Formula; Symmetry; Method; Result
V3GaN; Cmcm; PBEsol+DMFT; "largest paramagnetic-state d-shell local moment at long times 0.258 μB; largest unscreened (instantaneous) d-shell local moment 1.869 μB; quasi-particle mass in units of the bare band mass 1.369"
rubidium auride; Fm-3m; ωB97X; calculated band gap Eg 6.32 eV